Computed values

With DFT (PBE), we obtain for Ag$_{3}$AsSe$_{3}$ in R3c, #161 a net magnetic moment μ of 0.00 Bohr magnetons per atom.

Calculations on RhOF in P42/m (gap: HSE06, wavelength: 589, thickness: 500) with r2SCAN with independent particles and HSE06's gap, where absorption reaches 1 per μm (remark: by direct transitions alone, 0.31 eV above the indirect gap) yield an absorption onset (α = 1 μm⁻¹) of 2.21 eV.

With DFT (PBEsol), we obtain for AgKO in Cmc2$_{1}$, #36 a formation energy of -0.75 eV per atom.

With hybrid DFT (HSE06), we obtain for KBOS in Cmc2$_{1}$, #36 a theoretical band-gap energy of 4.06 eV.